Simulation summary

SrIn$_{2}$SnO$_{6}$ (space group R$\bar{3}$)
functional: MS1
theoretical VBM–CBM gap: 2.83 eV

Zr$_{5}$Se$_{6}$Te$_{4}$ (space group P$\bar{3}$m1), +1% biaxial strain parallel to (0001)
functional: DFT (LDA)
theoretical VBM–CBM gap: 0.00 eV

Ca3NdPd4 (space group P4/mmm, no. 123)
functional: DFT-HSE06
theoretical VBM–CBM gap: 0.00 eV

Sc$_{3}$Sb$_{2}$Te (space group C2/m), Immm ordering
functional: SCAN+rVV10
theoretical VBM–CBM gap: 0.00 eV

Cu$_{2}$ZnSnS$_{2}$Se$_{2}$ (space group P1), ordered P1 structure with 50% unlike-atom pairs
functional: DFT-HSE06
theoretical VBM–CBM gap: 0.79 eV

Sr2FeIr4Ge3 (space group P-4m2), +1.5% uniaxial strain along [110], other dimensions held
functional: PBEsol+DMFT
theoretical VBM–CBM gap: 0.00 eV

Zr4Fe2Pt2SbAs3 (space group C2), -1.5% biaxial strain in the (100) plane
functional: DFT-PBEsol
theoretical VBM–CBM gap: 1.03 eV

C16H24B2P2 (space group P-1), at 2 GPa
functional: HSE06+D3(BJ)
theoretical VBM–CBM gap: 4.79 eV

Ga3Se2S (space group P3m1), at 4 GPa
functional: HSE06+D3
theoretical VBM–CBM gap: 1.60 eV

TiV$_{5}$ (space group Cmmm)
functional: rev-vdW-DF2
theoretical VBM–CBM gap: 0.00 eV

LaPtGe$_{2}$Si (space group I4mm)
functional: HISS
theoretical VBM–CBM gap: 0.00 eV

CdZn$_{4}$O$_{5}$ (space group I4/mmm), -2% biaxial strain parallel to (001)
functional: DFT-HSE06
theoretical VBM–CBM gap: 1.17 eV